First-principles data

Calculations on K$_2$ThSeS$_2$ in C2/m, monoclinic (at a temperature of 300 K) with r²SCAN+rVV10 yield an intragrain lattice thermal conductivity along a for a grain size of 100 nm of 1.6 W/m-K, a lattice thermal conductivity along the b axis within a single 100 nm grain of 1.4 W/m-K and a lattice thermal conductivity along the c axis within a single 100 nm grain of 0.97 W/m-K. Calculations on SbAsP2 in Cm (at 600 K) with r²SCAN+rVV10 yield an intragrain lattice thermal conductivity along a for a grain size of 100 nm of 0.83 W/m-K, a lattice thermal conductivity along the b axis within a single 100 nm grain of 7.5 W/m-K and a lattice thermal conductivity along the c axis within a single 100 nm grain of 1.7 W/m-K. With r²SCAN+rVV10, we obtain for MgTe in R3m (at 300 K) an intragrain lattice thermal conductivity along a for a grain size of 100 nm of 5.4 W/m-K, a lattice thermal conductivity along the b axis within a single 100 nm grain of 5.4 W/m-K and a lattice thermal conductivity along the c axis within a single 100 nm grain of 4.9 W/m-K. Calculations on La3(BO3)S3 in P-1 (at 600 K) with DFT (r2SCAN) yield an intragrain lattice thermal conductivity along a for a grain size of 100 nm of 1.4 W/m-K, a lattice thermal conductivity along the b axis within a single 100 nm grain of 1.1 W/m-K and a lattice thermal conductivity along the c axis within a single 100 nm grain of 1.2 W/m-K. With DFT (r2SCAN), we obtain for Sr3(BO3)P in P63/mmc (at 300 K) an intragrain lattice thermal conductivity along a for a grain size of 100 nm of 2.2 W/m-K, a lattice thermal conductivity along the b axis within a single 100 nm grain of 2.2 W/m-K and a lattice thermal conductivity along the c axis within a single 100 nm grain of 1.8 W/m-K. Calculations on double perovskite Ca$_2$MgTeO$_6$ (at a temperature of 300 K) with DFT (r2SCAN) yield an intragrain lattice thermal conductivity along a for a grain size of 100 nm of 4.3 W/m-K, a lattice thermal conductivity along the b axis within a single 100 nm grain of 4.1 W/m-K and a lattice thermal conductivity along the c axis within a single 100 nm grain of 4.5 W/m-K. With DFT (r2SCAN), we obtain for antiperovskite Ca$_3$PN in Pnma, orthorhombic (at a temperature of 600 K) an intragrain lattice thermal conductivity along a for a grain size of 100 nm of 1.5 W/m-K, a lattice thermal conductivity along the b axis within a single 100 nm grain of 1.8 W/m-K and a lattice thermal conductivity along the c axis within a single 100 nm grain of 1.7 W/m-K. Calculations on Tl$_2$CdSnS$_4$ in I$\bar{4}$2m, tetragonal (at a temperature of 300 K) with r²SCAN+rVV10 yield an intragrain lattice thermal conductivity along a for a grain size of 100 nm of 0.33 W/m-K, a lattice thermal conductivity along the b axis within a single 100 nm grain of 0.33 W/m-K and a lattice thermal conductivity along the c axis within a single 100 nm grain of 1.4 W/m-K.